Computed values

Formula	Symmetry	Case	Method	Density of states within about 0.2 eV of the Fermi energy [states/eV per atom]
W3Si4	I4/mmm	(100) surface, 7.9 Å film	BLYP	0.559